First-principles data

GGA-PBEsol run on Ca1 Cu1 O2 in Cmmm, +0.5% uniaxial strain parallel to [001] finished: calculated VBM–CBM gap = 0.00 eV; vs lab value: unstrained Ca1 Cu1 O2 (P4/mmm): band gap = 1.5 eV